DFT results

| Crystal | Space group | Case | Method | Remark | Result |
|---|---|---|---|---|---|
| Fe2Ge3 | P-4c2, No. 116 | - | MACE-MPA-0 (machine-learned potential) | - | lowest optical phonon at the zone centre (negative if imaginary) -27.07 cm⁻¹ |
| Pb2SnS3 | Immm, No. 71 | - | GGA-PBEsol | - | lowest optical phonon at the zone centre (negative if imaginary) -51.00 cm⁻¹ |
| Al2CuPt | P3m1, No. 156 | - | GGA-PBEsol | - | lowest optical phonon at the zone centre (negative if imaginary) 72.86 cm⁻¹ |
| Hf2ZrS6 | P-3m1 | +1.5% uniaxial strain along [1-100] | r²SCAN+D3(BJ) | - | lowest optical phonon at the zone centre (negative if imaginary) 20.04 cm⁻¹; mean electronic relative permittivity 7.612; long-wavelength refractive index (mean over directions) 2.759 |
| ZnCd3S3Se | R3m, No. 160 | - | PBEsol+D3 | - | lowest optical phonon at the zone centre (negative if imaginary) 43.60 cm⁻¹ |
| TaS2 | - | sheet, +0.75% biaxial strain in its plane | GGA-PBE | - | lowest optical phonon at the zone centre (negative if imaginary) 214.0 cm⁻¹ |
| BiKO3 | R-3c, No. 167 | - | GGA-PBE | - | lowest optical phonon at the zone centre (negative if imaginary) 51.68 cm⁻¹ |
| α-MoSi2 | I4/mmm, No. 139 | under 12 GPa | GGA-PBEsol | - | lowest optical phonon at the zone centre (negative if imaginary) 306.3 cm⁻¹ |
| NbSc2O5 | Cmc2_1, No. 36 | - | MACE-MPA-0 (machine-learned potential) | - | lowest optical phonon at the zone centre (negative if imaginary) 96.50 cm⁻¹ |
| ordered Sn0.5Ge0.5O2 | Cmmm, No. 65 | under +1.8% shear between [001] and [010] | MACE-MPA-0 (machine-learned potential) | - | lowest optical phonon at the zone centre (negative if imaginary) 123.5 cm⁻¹ |
| MnPtGa | F-43m | - | r²SCAN | not the ground state | lowest optical phonon at the zone centre (negative if imaginary) 157.5 cm⁻¹ |
| AgCoCuNb | Pmmm, No. 47 | - | MACE-MPA-0 (machine-learned potential) | - | lowest optical phonon at the zone centre (negative if imaginary) -57.47 cm⁻¹ |